At the r2SCAN on HSE06 geometries level, a boron-on-aluminum substitution next to a boron-on-aluminum substitution in wurtzite aluminium nitride (P6$_3$mc, no. 186) (charge +1, spin 1/2, about C1 symmetry, nucleus: N with 1 B at 1.60 Å and 2 Al at 1.94 to 1.96 Å, with the most spin) (remark: in a test radical the isotropic part was over 25% off the all-electron value) shows an isotropic ¹⁴N hfcc of 51.7 MHz and a ¹⁴N anisotropic hyperfine constant b (A∥ = a + 2b) of 37.4 MHz.